AlInCaSe4 (I-4), under biaxial strain of +1% in the (100) plane by GLLB-SC (remark: doubtful) → reciprocal of the direction-averaged inverse hole effective mass 1.510 mₑ
AlIn3N4 (Amm2) by r2SCAN meta-GGA → reciprocal of the direction-averaged inverse hole effective mass 0.462 mₑ
C3H3BrN2S3 (P21/m), -1% biaxial strain in the (001) plane by rVV10 → reciprocal of the direction-averaged inverse hole effective mass 2.375 mₑ, E_strain 0.349 meV per atom, average in-plane normal stress (+ tensile, − compressive) -0.347 GPa
magnesium niobate (MgNb2O6) (P-31m) by DFT (PBEsol) (remark: doubtful) → reciprocal of the direction-averaged inverse hole effective mass 1.393 mₑ
ordered Ag3Ta0.5Nb0.5S4 (P-4m2) by r2SCAN meta-GGA → reciprocal of the direction-averaged inverse hole effective mass 0.770 mₑ
NbBi3O7 (C2221), under biaxial strain of +0.8% in the (010) plane by r2SCAN meta-GGA (remark: doubtful) → reciprocal of the direction-averaged inverse hole effective mass 1.329 mₑ
FeAcLiH6 (P3m1), uniaxially strained by -1.5% along [0001], zero transverse strain by r2SCAN meta-GGA (remark: doubtful) → reciprocal of the direction-averaged inverse hole effective mass 7.184 mₑ
ordered Mg0.4Cd0.6S0.8Se0.2 (I-4m2) by DFT (PBEsol) → reciprocal of the direction-averaged inverse hole effective mass 0.445 mₑ, Hill shear modulus 17.08 GPa, Hill-averaged Young's modulus 46.65 GPa, second-order elastic constant C11 87.28 GPa, second-order elastic constant C12 35.73 GPa